First-principles data

| formula | symmetry | system | theory | remark | result |
|---|---|---|---|---|---|
| ordered Cs0.5Rb0.5MgSb0.75As0.25 | I4mm | - | DFT-r2SCAN | - | directionally averaged hole effective mass (harmonic mean) 0.561 m₀; arithmetic mean of the Voigt and Reuss shear moduli 12.69 GPa; Young's modulus (Voigt–Reuss–Hill average) 31.53 GPa; elastic tensor component C11 52.66 GPa; elastic tensor component C12 6.57 GPa |
| Ag2 Cu2 In1 Mg1 Sc2 | P-4m2 | - | PET-MAD-S 1.6 (machine-learned potential) | - | lowest ω_opt(Γ) (< 0 if imaginary) 25.75 1/cm |
| orthorhombic SnPd | - | - | PBEsol+SOC | - | electronic density of states near the Fermi level (within about 0.2 eV) 0.237 states/eV per atom |
| Ba1 H5 Rh1 Sr1 | Imm2 | -1.2% uniaxial strain along [100] | EV93 | doubtful | directionally averaged hole effective mass (harmonic mean) 4.471 m₀ |